ordered Zn0.75Cd0.25S [P-43m] | Stillinger-Weber (force field) | energy of mixing from ZnS and CdS in the F-43m structure: 9.970 meV/atom